Simulation summary

- TaWS2Se2 (P3m1), -1.5% uniaxial deformation along [11-20]: PBE+D3(BJ) density of states N(E) averaged over approximately E_F ± 0.2 eV 0.425 states/eV per atom, strain energy 2.810 meV/atom, uniaxial stress (+ tensile, − compressive) -2.963 GPa
- Ru-Ni-Al compound RuNiAl2 (Pmn21): PBE density of states N(E) averaged over approximately E_F ± 0.2 eV 0.601 states/eV per atom